DFT results

Formula  Space group  Case  Functional  Remark  Result
Lu₃NiGa₅  P6̄2m, hexagonal  structure optimized with r2SCAN  LAK  -  vF (Fermi-surface average) 5.54 ×10⁵ m/s
low quartz (SiO₂)  -  nearest-neighbor C_{O}–Cuᵢ pair, charge 0, spin 1/2, about C1 symmetry, nucleus: O with 2 Si at 1.61 to 1.63 Å, 3.71 Å from the atom with the most spin  hybrid DFT (HSE06)  -  ¹⁷O isotropic hyperfine coupling constant -4.60 MHz; anisotropic ¹⁷O hyperfine coupling constant b (A∥ = a + 2b) -0.84 MHz; ¹⁷O CQ -5.64 MHz; nuclear quadrupole coupling asymmetry η 0.25; spin-up minus spin-down electron count in the atom's Voronoi cell 0.005 electrons; local s-channel spin population (PAW-sphere projection) 0.001 electrons
wurtzite-structure AlN with 4.17% of its cation sites occupied by B  -  film orientation (0001), biaxial strain -1%, one Al₄₆B₂N₄₈ SQS, switching path: uniform, via layered hexagonal  DFT-PBEsol  the same calculation in r2SCAN+rVV10 missed its lab check; real films switch at far lower fields  intrinsic coercive field from max. dE/dP along the path, forward switching 39.2 MV/cm; intrinsic coercive field from the maximum slope of the switching path, backward 39.2 MV/cm
amorphous oxide with a metal composition of In:Ga:Zn = 4:2:3  -  O atom (neighbours Ga at 1.82 Å (which has 4 O), Zn at 2.06 Å (4 O), Zn at 2.06 Å (4 O), In at 2.33 Å (5 O); 3.4 Å from the defect) at an O vacancy holding one H (charge +1; as H on metal; the missing O was bonded to 3 In; nearest metals In at 2.0 Å, In at 2.5 Å, Zn at 2.8 Å, In at 2.9 Å and In at 3.3 Å)  DFT (r2SCAN)  not checked against measurements; a learned potential made the glass; without the cell's charged background, about 0.2 eV higher per unit of positive charge; with the core hole its sign may differ  ΔEB(O 1s, initial state) with respect to the pristine-film O average 0.77 eV; defect-induced initial-state shift in the O 1s binding energy of the same atom 0.86 eV